DFT results

Within CHGNet 0.3.0+D3(BJ) (machine-learned potential), I1 La1 Ni1 O6 in P312, #149 is found to have an elastic constant C<sub>44</sub> of 45.77 GPa, a ν<sub>H</sub> of 0.378, a polycrystalline longitudinal sound velocity of 5.495 km s⁻¹, a polycrystalline shear wave velocity of 2.434 km s⁻¹ and a Debye temperature from elastic constants of 343.1 K.

Au1 Ca2 Cl1 O2 in R-3m, #166 was studied in HISS, where its elastic constant C<sub>44</sub> equals 19.28 GPa, its ν<sub>H</sub> equals 0.329, its polycrystalline longitudinal sound velocity equals 4.455 km s⁻¹, its polycrystalline shear wave velocity equals 2.248 km s⁻¹ and its Debye temperature from elastic constants equals 282.0 K.

Within PET-OMAD-S (machine-learned potential), Al1 Ga1 N2 Sc4 in P-6m2, #187 is found to have an elastic constant C<sub>44</sub> of 66.62 GPa, a ν<sub>H</sub> of 0.226, a polycrystalline longitudinal sound velocity of 6.933 km s⁻¹, a polycrystalline shear wave velocity of 4.124 km s⁻¹ and a Debye temperature from elastic constants of 544.5 K.

Within MACE-MPA-0+D3(BJ) (machine-learned potential), Ge1 Hg2 P4 Sn1 in I-4, #82 is found to have an elastic constant C<sub>44</sub> of 27.15 GPa, a largest normal-mode wavenumber at the simulation cell's Brillouin-zone center of 340.0 cm⁻¹, a ν<sub>H</sub> of 0.368, a polycrystalline longitudinal sound velocity of 4.109 km s⁻¹, a polycrystalline shear wave velocity of 1.879 km s⁻¹ and a Debye temperature from elastic constants of 219.9 K.

Mg3 Rh2 Y3 Zn1 in P-62m, #189 was studied in PET-OMAD-S (machine-learned potential), where its elastic constant C<sub>44</sub> equals 43.42 GPa, its ν<sub>H</sub> equals 0.320, its polycrystalline longitudinal sound velocity equals 4.532 km s⁻¹, its polycrystalline shear wave velocity equals 2.333 km s⁻¹ and its Debye temperature from elastic constants equals 284.0 K.

Co1 Cu1 in P4/nmm, #129 was studied in MEAM (force field), where its elastic constant C<sub>44</sub> equals 71.62 GPa, its ν<sub>H</sub> equals 0.325, its polycrystalline longitudinal sound velocity equals 5.145 km s⁻¹, its polycrystalline shear wave velocity equals 2.619 km s⁻¹ and its Debye temperature from elastic constants equals 386.2 K.

H1 I2 K1 in I4/mcm, #140 was studied in vdW-DF-cx, where its elastic constant C<sub>44</sub> equals 3.17 GPa, its ν<sub>H</sub> equals 0.290, its polycrystalline longitudinal sound velocity equals 2.324 km s⁻¹, its polycrystalline shear wave velocity equals 1.264 km s⁻¹ and its Debye temperature from elastic constants equals 129.8 K.

Within MACE-MPA-0 (machine-learned potential), Ca3 In1 O1 in P6<sub>3</sub>/mmc, #194 is found to have an elastic constant C<sub>44</sub> of 3.95 GPa and a ν<sub>H</sub> of 0.347.

As1 Hg2 K2 Sb1 in P3m1, #156 was studied in PET-OMat-S (machine-learned potential), where its elastic constant C<sub>44</sub> equals 7.87 GPa, its ν<sub>H</sub> equals 0.239, its polycrystalline longitudinal sound velocity equals 2.642 km s⁻¹, its polycrystalline shear wave velocity equals 1.547 km s⁻¹ and its Debye temperature from elastic constants equals 157.5 K.

ZrMo2Ga4 in I4/mmm was studied in PET-OMat-S (machine-learned potential), where its elastic constant C<sub>44</sub> equals 72.45 GPa, its largest normal-mode wavenumber at the simulation cell's Brillouin-zone center equals 290.3 cm⁻¹, its ν<sub>H</sub> equals 0.249, its polycrystalline longitudinal sound velocity equals 5.624 km s⁻¹, its polycrystalline shear wave velocity equals 3.250 km s⁻¹ and its Debye temperature from elastic constants equals 422.7 K.

Within MACE-MPA-0 (machine-learned potential), Fe5Ir4 in I4/mmm (remark: not the ground state) is found to have an elastic constant C<sub>44</sub> of 145.8 GPa, a ν<sub>H</sub> of 0.273, a polycrystalline longitudinal sound velocity of 4.765 km s⁻¹, a polycrystalline shear wave velocity of 2.662 km s⁻¹ and a Debye temperature from elastic constants of 374.6 K.

Cd1 Hg2 Te5 Zn2 in I-4m2, #119 was studied in PET-OMAD-S (machine-learned potential), where its elastic constant C<sub>44</sub> equals 22.72 GPa, its ν<sub>H</sub> equals 0.337, its polycrystalline longitudinal sound velocity equals 3.083 km s⁻¹, its polycrystalline shear wave velocity equals 1.530 km s⁻¹ and its Debye temperature from elastic constants equals 161.4 K.

Within PET-OMat-S (machine-learned potential), Pd4 Pt5 in I4/mmm, #139 is found to have an elastic constant C<sub>44</sub> of 64.86 GPa, a largest normal-mode wavenumber at the simulation cell's Brillouin-zone center of 188.2 cm⁻¹, a ν<sub>H</sub> of 0.404, a polycrystalline longitudinal sound velocity of 3.973 km s⁻¹, a polycrystalline shear wave velocity of 1.595 km s⁻¹ and a Debye temperature from elastic constants of 216.2 K.

Within SevenNet-0 (machine-learned potential), As1 Ca1 Cu1 in P-6m2, #187 is found to have an elastic constant C<sub>44</sub> of 17.18 GPa, a ν<sub>H</sub> of 0.335, a polycrystalline longitudinal sound velocity of 4.532 km s⁻¹, a polycrystalline shear wave velocity of 2.259 km s⁻¹ and a Debye temperature from elastic constants of 275.9 K.

Ca1 O6 Ru2 in P-31m, #162 was studied in MACE-MPA-0 (machine-learned potential), where its elastic constant C<sub>44</sub> equals 23.11 GPa, its ν<sub>H</sub> equals 0.308, its polycrystalline longitudinal sound velocity equals 4.785 km s⁻¹, its polycrystalline shear wave velocity equals 2.521 km s⁻¹ and its Debye temperature from elastic constants equals 354.4 K.

Cu3 Ga1 Mg2 in P6<sub>3</sub>/mmc, #194 was studied in SevenNet-l3i5 (machine-learned potential), where its elastic constant C<sub>44</sub> equals 23.52 GPa, its ν<sub>H</sub> equals 0.362, its polycrystalline longitudinal sound velocity equals 4.763 km s⁻¹, its polycrystalline shear wave velocity equals 2.216 km s⁻¹ and its Debye temperature from elastic constants equals 301.5 K.

Within PET-OMAD-S+D3(BJ) (machine-learned potential), Ga2 In3 P2 Sb3 in R3m, #160 is found to have an elastic constant C<sub>44</sub> of 19.84 GPa, a ν<sub>H</sub> of 0.326, a Vickers hardness (empirical model) of 3.304 GPa, a polycrystalline longitudinal sound velocity of 3.918 km s⁻¹, a polycrystalline shear wave velocity of 1.992 km s⁻¹ and a Debye temperature from elastic constants of 220.4 K.

Ni1 Ru3 in P-6m2, #187 was studied in SevenNet-0 (machine-learned potential), where its elastic constant C<sub>44</sub> equals 45.11 GPa, its ν<sub>H</sub> equals 0.413, its polycrystalline longitudinal sound velocity equals 5.582 km s⁻¹, its polycrystalline shear wave velocity equals 2.148 km s⁻¹ and its Debye temperature from elastic constants equals 309.4 K.

Within DFT-PBEsol, Ba3Ru2O7 in I4/mmm (remark: doubtful) is found to have an elastic constant C<sub>44</sub> of 52.95 GPa and a ν<sub>H</sub> of 0.319.

Within PET-OMat-S (machine-learned potential), Pt8Ga in I4/mmm is found to have an elastic constant C<sub>44</sub> of 67.87 GPa, a ν<sub>H</sub> of 0.407, a polycrystalline longitudinal sound velocity of 3.854 km s⁻¹, a polycrystalline shear wave velocity of 1.527 km s⁻¹ and a Debye temperature from elastic constants of 206.8 K.

Ag1 Ga2 Pt1 Sr1 in P4/nmm, #129 was studied in PET-OMat-S (machine-learned potential), where its elastic constant C<sub>44</sub> equals 21.61 GPa, its ν<sub>H</sub> equals 0.399, its polycrystalline longitudinal sound velocity equals 3.367 km s⁻¹, its polycrystalline shear wave velocity equals 1.380 km s⁻¹ and its Debye temperature from elastic constants equals 167.6 K.

Cd1 Cl6 Sn1 in R-3, #148 was studied in MACE-MPA-0 (machine-learned potential), where its elastic constant C<sub>44</sub> equals 13.72 GPa, its ν<sub>H</sub> equals 0.219, its polycrystalline longitudinal sound velocity equals 3.007 km s⁻¹, its polycrystalline shear wave velocity equals 1.805 km s⁻¹ and its Debye temperature from elastic constants equals 197.9 K.

Within MACE-MPA-0 (machine-learned potential), Ga2 S4 Sb1 in I4/m, #87 is found to have an elastic constant C<sub>44</sub> of 9.14 GPa, a ν<sub>H</sub> of 0.127, a polycrystalline longitudinal sound velocity of 3.082 km s⁻¹, a polycrystalline shear wave velocity of 2.015 km s⁻¹ and a Debye temperature from elastic constants of 223.3 K.

Pb3 Se1 Sn2 Te4 in I4/mmm, #139 was studied in DFT-PBEsol, where its elastic constant C<sub>44</sub> equals 13.74 GPa, its ν<sub>H</sub> equals 0.259, its polycrystalline longitudinal sound velocity equals 3.273 km s⁻¹, its polycrystalline shear wave velocity equals 1.868 km s⁻¹ and its Debye temperature from elastic constants equals 195.8 K.

Within SevenNet-l3i5+D3(BJ) (machine-learned potential), Ba2TiSnO6 in P4/mmm is found to have an elastic constant C<sub>44</sub> of 104.3 GPa, a ν<sub>H</sub> of 0.237, a polycrystalline longitudinal sound velocity of 6.636 km s⁻¹, a polycrystalline shear wave velocity of 3.895 km s⁻¹ and a Debye temperature from elastic constants of 538.0 K.

WHf2S6 in P-31m was studied in PET-OMat-S (machine-learned potential), where its elastic constant C<sub>44</sub> equals 79.29 GPa, its largest normal-mode wavenumber at the simulation cell's Brillouin-zone center equals 406.3 cm⁻¹, its ν<sub>H</sub> equals 0.268, its polycrystalline longitudinal sound velocity equals 5.209 km s⁻¹, its polycrystalline shear wave velocity equals 2.932 km s⁻¹ and its Debye temperature from elastic constants equals 355.0 K.

Within MACE-MPA-0 (machine-learned potential), Cd2 S4 Se1 Zn3 in I-4m2, #119 is found to have an elastic constant C<sub>44</sub> of 32.56 GPa, a ν<sub>H</sub> of 0.321, a polycrystalline longitudinal sound velocity of 4.471 km s⁻¹, a polycrystalline shear wave velocity of 2.296 km s⁻¹ and a Debye temperature from elastic constants of 268.4 K.

Within PET-OMat-S (machine-learned potential), ScFe4As2 in P42/mnm is found to have an elastic constant C<sub>44</sub> of 87.46 GPa, a ν<sub>H</sub> of 0.241, a polycrystalline longitudinal sound velocity of 5.202 km s⁻¹, a polycrystalline shear wave velocity of 3.040 km s⁻¹ and a Debye temperature from elastic constants of 423.5 K.

Within PET-OMAD-S (machine-learned potential), Al1 Au1 Ca1 in P4/nmm, #129 is found to have an elastic constant C<sub>44</sub> of 33.62 GPa, a ν<sub>H</sub> of 0.314, a polycrystalline longitudinal sound velocity of 3.821 km s⁻¹, a polycrystalline shear wave velocity of 1.990 km s⁻¹ and a Debye temperature from elastic constants of 237.6 K.

Within PET-OMAD-S (machine-learned potential), Ca2 Ru1 Zn6 in P-3m1, #164 is found to have an elastic constant C<sub>44</sub> of 32.44 GPa, a ν<sub>H</sub> of 0.349, a polycrystalline longitudinal sound velocity of 4.108 km s⁻¹, a polycrystalline shear wave velocity of 1.978 km s⁻¹ and a Debye temperature from elastic constants of 255.1 K.

Within PET-OMAD-S (machine-learned potential), Br6 Ca2 K1 Na1 in R3, #146 is found to have an elastic constant C<sub>44</sub> of 12.75 GPa, a largest normal-mode wavenumber at the simulation cell's Brillouin-zone center of 200.6 cm⁻¹, a ν<sub>H</sub> of 0.306, a polycrystalline longitudinal sound velocity of 3.295 km s⁻¹, a polycrystalline shear wave velocity of 1.741 km s⁻¹ and a Debye temperature from elastic constants of 181.9 K.

Cu5 Ni1 Pt2 in P-4m2, #115 was studied in PET-OMat-S (machine-learned potential), where its elastic constant C<sub>44</sub> equals 93.90 GPa and its ν<sub>H</sub> equals 0.341.